Calculated properties

* C22H26Br2CuN2O4 (space group P-1): r2SCAN+rVV10 mean Bader basin volume (N) 11.6 Å³, mean Bader basin volume (H) 6.2 Å³, mean Bader basin volume (Cu) 11.0 Å³, mean Bader basin volume (C) 9.4 Å³, mean Bader basin volume (O) 15.3 Å³, mean Bader basin volume (Br) 33.6 Å³
* K8I3Cl4 (space group C2/m): r2SCAN+rVV10 mean Bader basin volume (K) 24.2 Å³, mean Bader basin volume (I) 59.6 Å³, mean Bader basin volume (Cl) 44.4 Å³
* V2Cr2GaS8 (space group Imm2): r2SCAN mean Bader basin volume (Ga) 12.9 Å³, mean Bader basin volume (Cr) 9.5 Å³, mean Bader basin volume (V) 9.3 Å³, mean Bader basin volume (S) 23.6 Å³
* Ga6Mg5Sc (space group Immm): r2SCAN mean Bader basin volume (Sc) 12.3 Å³, mean Bader basin volume (Mg) 6.6 Å³, mean Bader basin volume (Ga) 29.1 Å³
* SnAg2CaBr6 (space group R-3): r2SCAN+rVV10 mean Bader basin volume (Ag) 19.8 Å³, mean Bader basin volume (Ca) 13.7 Å³, mean Bader basin volume (Sn) 22.9 Å³, mean Bader basin volume (Br) 36.5 Å³
* Ag3Na4Br8 (space group C2/m): r2SCAN+rVV10 mean Bader basin volume (Na) 9.0 Å³, mean Bader basin volume (Ag) 19.5 Å³, mean Bader basin volume (Br) 35.1 Å³
* Au5Ba6P (space group Immm): r2SCAN mean Bader basin volume (Ba) 27.1 Å³, mean Bader basin volume (Au) 35.7 Å³, mean Bader basin volume (P) 35.6 Å³
* Pt5Sc (space group C2/m): r2SCAN mean Bader basin volume (Sc) 9.0 Å³, mean Bader basin volume (Pt) 17.0 Å³
* CrO(OH) (space group Pmn21): r2SCAN+U mean Bader basin volume (Cr) 7.7 Å³, mean Bader basin volume (O) 11.2 Å³, mean Bader basin volume (H) 1.1 Å³
* AgPt3P (space group C2/m): r2SCAN mean Bader basin volume (Pt) 18.2 Å³, mean Bader basin volume (Ag) 17.6 Å³, mean Bader basin volume (P) 11.1 Å³
* AuPdGdSi2 (space group I-4m2): r2SCAN mean Bader basin volume (Gd) 17.3 Å³, mean Bader basin volume (Pd) 18.7 Å³, mean Bader basin volume (Au) 21.6 Å³, mean Bader basin volume (Si) 15.7 Å³
* thortveitite-type In2Si2O7: r2SCAN mean Bader basin volume (In) 12.1 Å³, mean Bader basin volume (Si) 2.7 Å³, mean Bader basin volume (O) 14.6 Å³